Computed values

CuTa (R3̄m) | DFT-PBEsol | calculated band-gap energy 0.0 eV
Mg3Cd2O5 (Immm), +1% biaxial strain in the (001) plane | DFT-r2SCAN | calculated band-gap energy 2.0 eV
gallium monotelluride (GaTe), atomically thin sheet | DFT-HSE06 | calculated band-gap energy 2.3 eV
SrSnO3 (P4/mbm) | DFT-PBE | calculated band-gap energy 1.5 eV [lab value: SrSnO3 (orthorhombic perovskite, Pnma): band gap 4.27 eV (indirect)]
NiBe (Pm3̄m) | DFT-PBEsol | calculated band-gap energy 0.0 eV
AlVTe4, sheet, -0.8% biaxial strain in its plane | DFT-PBEsol | calculated band-gap energy 0.0 eV
NiScAs (F4̄3m) | DFT-PBEsol | calculated band-gap energy 0.5 eV
hafnium(IV) silicate (HfSiO₄) (F4̄3m), -2.25% biaxial strain parallel to (001) | GW (G0W0 from PBE) | calculated band-gap energy 6.9 eV [lab value: unstrained HfSiO4 (amorphous): band gap 6.0 eV]